First-principles data

Calculations on the reaction Ru(acac)3* → Ru(CH3C(O)CC(CH3)O)(acac)2* + H* on Al-terminated RuAl(100) precovered with 22.3 Ru per nm² (1.61 nm² cell, acac: acetylacetonate) with optB88-vdW//rev-vdW-DF2 (remark: the same calculation in rev-vdW-DF2 missed its lab check on clean surfaces' barriers; the search may have missed a lower arrangement of the layer) yield an activation barrier from the adsorbed reactant of 1.15 eV and an energy of the transition state relative to the gas-phase reactant of -6.04 eV.
Calculations on the CH3CH2I* → CH3CHI* + H* step on the (111) facet of Ir precovered with 1.9 hfac per nm² (1.61 nm² cell, hfac: hexafluoroacetylacetonate) with RPBE//rev-vdW-DF2 (remark: the reactant is unbound in this method, so this means little) yield an activation barrier from the adsorbed reactant of 1.02 eV.
Calculations on the reaction AlH(iPr-amd)* → AlH* + iPr-amd* on Al-terminated NiAl(100) (iPr-amd: N,N'-diisopropylacetamidinate) with RPBE//rev-vdW-DF2 (remark: the barrier may be too low, as DFT didn't follow the whole path) yield an activation barrier from the adsorbed reactant of 0.45 eV.
Calculations on the reaction RuCl2(CO)3* → RuCl2(CO)2* + CO* on Ru(0001) precovered with 7.9 CO per nm² (1.02 nm² cell) with rev-vdW-DF2 (remark: this method missed its lab check on clean surfaces' barriers) yield an activation barrier from the adsorbed reactant of 0.42 eV, an energy of the transition state relative to the gas-phase reactant of -2.25 eV and an energy of the transition state less that on the clean surface, both relative to the gas of 2.38 eV.
Calculations on the reaction Mo(C6H6)2* → Mo(cyclo[CCHCHCHCHCH])(C6H6)* + H* on Mo(321) precovered with 10.8 H per nm² (1.67 nm² cell) with RPBE//rev-vdW-DF2 (remark: an adsorbate's ring lies on the surface, and has nearly left its metal) yield an activation barrier from the adsorbed reactant of 0.76 eV.
With optB88-vdW//rev-vdW-DF2, we obtain for *CH3CH2I → *C2H5 + *I on Rh(111) predosed with iodine to 5.0 atoms nm⁻² (periodic surface cell of 1.01 square nanometres) (remark: the same calculation in rev-vdW-DF2 missed its lab check on clean surfaces' barriers) an activation barrier from the adsorbed reactant of 0.70 eV, a reverse activation barrier from the separately adsorbed products of 1.04 eV and an energy of the transition state less that on the clean surface, both relative to the gas of 1.00 eV.
With optB88-vdW//rev-vdW-DF2, we obtain for the reaction Al(N(CH3)2)(iPr-amd)* → Al(iPr-amd)* + N(CH3)2* on Al/Cu-terminated η2-CuAl(001) (axes b < c < a) (iPr-amd: N,N'-diisopropylacetamidinate) (remark: the same calculation in rev-vdW-DF2 missed its lab check) an activation barrier from the adsorbed reactant of 1.02 eV.
Calculations on the reaction Ni(CH2CHCH2)2* → Ni(CH2CHCH2)(CH2CHCH)* + H* on Ni-terminated δ-Ni2Si(100) (axes b < a < c) precovered with 7.6 H per nm² (periodic surface cell of 1.05 square nanometres) with optB88-vdW//rev-vdW-DF2 (remark: the same calculation in rev-vdW-DF2 missed its lab check on clean surfaces' barriers; the layer rearranges into a higher form than its reference, and a lower one may exist) yield an activation barrier from the adsorbed reactant of 1.00 eV and an energy of the transition state relative to the gas-phase reactant of -1.44 eV.